Computed values

abstraction reaction Ru(cymene)(chd) + CH3 -> Ru(cyclo[C(CH(CH3)2)CHCHC(CH2)CHCH])(chd) + CH4 (gas phase), chd: 1,3-cyclohexadiene, cymene: p-cymene by ωB97X-D3(BJ) => S(products) − S(reactants) at 298 K and 1 bar -7.0 J/(mol K), zero-point vibrational energy contribution to the heat of reaction 3.8 kJ/mol